Simulation summary

α-cristobalite SiO2(101) with 4.9 Cl per nm², reaction SiMe3(NMe2) → SiMe3* + NMe2* (opening one of the surface's Si-O bonds; SiMe3(NMe2) = (dimethylamino)trimethylsilane), 1.63 nm² cell by rev-vdW-DF2//r²SCAN+rVV10 (remark: r2SCAN+rVV10 missed its lab check on barriers) => barrier height measured from the adsorbed state 2.85 eV, E_TS − E(separated reactants) 2.46 eV